Within DFT-r2SCAN, iron hopping between interstitial positions in bixbyite yttrium sesquioxide (q=+3, unpaired electrons: 5) is found to have a migration barrier (in all three dimensions) of 1.33 eV.

The zinc–vacancy pair moving on the calcium sublattice in fluorite-type calcium difluoride (q=-2) was studied in DFT-r2SCAN, where its migration barrier (in all three dimensions) equals 1.71 eV and its top of the highest hop in which the guest moves equals 1.12 eV.

Hydrogen hopping between interstitial positions in bulk 2H-moly disulfide (q=-1) was studied in RPA+ on r2SCAN's orbitals (remark: r2SCAN's gap at that k-point is only 0.48 eV in one structure, and the RPA is unsure at small gaps; this method missed its lab check), where its migration barrier (within the (0 0 1) plane) equals 0.39 eV.

Within RPA+ on r2SCAN's orbitals, Li migration by the interstitial mechanism in Y3Al5O12 (garnet, charge +1) (remark: this method missed its lab check) is found to have a migration barrier (in all three dimensions) of 0.28 eV.